Within r2SCAN+U, LiMoSb2O8 in Cmmm is found to have a field gradient Vzz (Li) of -0.106 ×10²¹ V/m², a field gradient's asymmetry (Li) of 0.50, a quadrupole coupling size (Li) of 0.102 MHz, a highest NQR line (Li) of 0.053 MHz, a field gradient Vzz (Mo) of -13.4 ×10²¹ V/m² and a field gradient's asymmetry (Mo) of 0.04.

Within r2SCAN shifted to the HSE06 gap, SmP3O9 in C222_1, orthorhombic is found to have a refractive index at long wavelengths of 1.62, an electronic permittivity of 2.62, a refractive index at 589 nm of 1.63, a birefringence at long wavelengths of 0.031, a birefringence at 589 nm of 0.032 and a Abbe number of 76.

Within r2SCAN+rVV10, UHI2 in R3m, rhombohedral is found to have a distance to the next valence band of its spin of 0.00 eV.

Within DFT-r2SCAN, CaRhB4 in Cmmm, orthorhombic is found to have a nearest neighbours (B–B) of 1.70 Å, a nearest neighbours (Rh–B) of 2.24 Å and a nearest neighbours (Ca–B) of 2.64 Å.

MgCd2F6 in P4_2/mnm, tetragonal was studied in DFT-r2SCAN, where its volume equals 14 Å³ per atom.

Ba3Au2P4 in C2/m, monoclinic was studied in r2SCAN+rVV10, where its absorption of a small sphere in water (400 to 700 nm) equals 15 μm²/μm³ and its absorption of a small sphere in water (700 to 1350 nm) equals 6.7 μm²/μm³.

Within r2SCAN shifted to the HSE06 gap, Li3Rh2NpSe6 in C2/m, monoclinic is found to have a refractive index at 589 nm (at 34° from c) of 3.07, a refractive index at 589 nm (at 39° from a) of 3.30 and a refractive index at 589 nm (at 37° from b) of 3.58.

Within DFT-r2SCAN, PdAg4Au in C2/m, monoclinic is found to have a unscreened plasma energy of free electrons of 7.06 eV, a least unscreened plasma energy over polarisations of 6.62 eV, a plasmonic quality −ε1/ε2 at 633 nm of 1.0, a sunlight absorbed by an opaque piece of 26 %, a daylight through a 10 nm film of 39 % and a width of hyperbolic range of 0.00 eV.

SnV3S6 in P6_322, hexagonal was studied in DFT-r2SCAN, where its electrons per atom (filled shells, Sn 5s) equals 1.8, its band centre from the Fermi level (filled shells, Sn 5s) equals -5.96 eV, its electrons per atom (filled shells, Sn 5p) equals 1.6, its electrons per atom (filled shells, V 3d) equals 3.9, its band centre from the Fermi level (filled shells, V 3d) equals -2.38 eV and its electrons per atom (filled shells, S 3p) equals 4.5.

Within r2SCAN+U, Li4Ni7O14 in P-1 is found to have an electrons per atom (filled shells, Ni 3d) of 8.0, a band centre from the valence band top (filled shells, Ni 3d) of -3.71 eV, an electrons per atom (filled shells, O 2p) of 5.0 and a band centre from the valence band top (filled shells, O 2p) of -3.35 eV.

Within DFT-r2SCAN, Zn3(AsO4)2 in P2_1/c, monoclinic is found to have a r2SCAN gap without the coupling of 3.04 eV.

CeIn2PuSe4 in P2/m, monoclinic was studied in r2SCAN+rVV10, where its nearest neighbours (Pu–Se) equals 2.93 Å, its nearest neighbours (Ce–Se) equals 2.97 Å and its nearest neighbours (In–Se) equals 3.26 Å.